| formula | space group | case | functional | result |
|---|---|---|---|---|
| orthorhombic AsGaGe8 | Imm2 | - | r2SCAN | shear modulus of elasticity 53 GPa; elastic modulus (E) 126 GPa |
| monoclinic NdO12Ta3Y2 | C2/c | - | r2SCAN | high-frequency dielectric constant 4.29; lowest optical phonon frequency ω_opt(Γ) 74 cm⁻¹; ω_max(Γ) with LO–TO splitting 835 cm⁻¹; ω_min of the polar optical modes 132 cm⁻¹; Δn(0) 1.95 |
| Y3SbTe6 | C2/m | - | r2SCAN+rVV10 | calculated band gap 1.43 eV |
| Ga2S3 | R-3m | (0001) surface | r2SCAN+rVV10 | γ_surf 0.15 J m⁻² |
| tetragonal Be4CMg2O4 | I4/mmm | - | r2SCAN | calculated density 2.97 g cm⁻³; E_compound − E_competing phases 256 meV per atom; E_coh 5.40 eV/atom |
| orthorhombic CeO8Pd6 | Immm | - | HSE06 | calculated smallest direct gap 0.98 eV |
| orthorhombic Cu2NbRbTe4 | Ama2 | - | r2SCAN+rVV10 | calculated density 5.49 g cm⁻³; E_coh 3.79 eV/atom |
| orthorhombic Co2SnTeZr2 | Pmc21 | - | r2SCAN+rVV10 | calculated density 8.48 g cm⁻³; E_compound − E_competing phases 235 meV per atom; E_coh 5.09 eV/atom; electronic density of states at the Fermi level N(EF) 0.50 per eV per atom |